DFT results

We ran r2SCAN+rVV10 on initially clean NiSi(010) (Pnma setting, b the shortest axis) after adsorption of 28.3 H/nm² (periodic surface cell, 1.13 nm² in area) (remark: a rebuilt layer, which a real surface needn't reach; from a provisional projection; the starting surface has a lower form) and found that its average ICOHP per intact back bond to Ni or Si prior to modification, for surface Si subsequently coordinated by 1 added H is -2.22 eV and its modified-surface average ICOHP of uncleaved back bonds to nickel and silicon, for surface silicon bound to 1 of the introduced hydrogen atoms is -2.07 eV.